Simulation summary

* Rb2NiBr4Cl2 (I4/mmm), Co substituting for Ni, 1 in 4: GGA-PBEsol ΔE_sub -0.02 eV
* SrTa4O11 (P6322), Si incorporated on the O sublattice (Si(O)) (site 3 of 3), 1 in 22: GGA-PBEsol ΔE_sub 8.00 eV
* Sr2SnF8 (C2/m), Ge incorporated on the Sn sublattice (Ge(Sn)), 1 in 4: GGA-PBEsol ΔE_sub 0.06 eV
* La2RuPt3P4 (P-4m2), Sc incorporated on the La sublattice (Sc(La)), 1 in 8: r²SCAN+SOC ΔE_sub 1.52 eV